DFT results

| Compound | Symmetry | System | Theory | Theoretical E_gap [eV] | expt. |
|---|---|---|---|---|---|
| antiperovskite Mn3PtN | Pm-3m, No. 221 | in the unit cell of Mn3CuN | HSE06 | 0.00 | - |
| NaAgF2 | P21/m, No. 11 | +1% uniaxial deformation along [100] | GW (G₀W₀@HSE06) | 4.03 | - |
| ScZrRhCu | F-43m, No. 216 | - | LDA | 0.00 | - |
| Ba2LaTaO6 | C2/m, No. 12 | - | PBEsol | 3.59 | - |
| GeS2 | I-42d | +3% biaxial strain in the (001) plane | HSE06 | 3.83 | unstrained GeS2 (amorphous): optical gap = 3.07 eV (298 K, Tauc gap) |
| delta′-niobium(III) nitride | - | +1.5% axial strain along [1-100] at fixed cross-section | PBEsol | 0.00 | unstrained NbN (δ, cubic, Fm-3m): band gap = 0 eV (a metal, no gap) |
| 1T-TaS2 | P-3m1 | - | GW (G₀W₀@PBEsol) | 0.00 | - |
| BaSnWO6 | P312 | on the lattice of SrSnWO6 | PBEsol | 2.33 | - |